| Compound | System | Method | Remark | Change in adsorption energy from the clean surface (positive if weaker) [eV] |
|---|---|---|---|---|
| adsorbed CO2 on Mo(110) with preadsorbed CO at 10.7 per nm² | periodic surface cell of 1.12 square nanometres | rev-vdW-DF2 | this method missed its lab check on clean surfaces; it binds differently on the clean surface | 1.42 |
| NH2* on Ru(0001) with C5H5 preadsorbed at 1.3 nm⁻² | periodic surface cell of 1.59 square nanometres | rev-vdW-DF2 | this method missed its lab check on clean surfaces; the clean surface's cell may differ in width | 0.05 |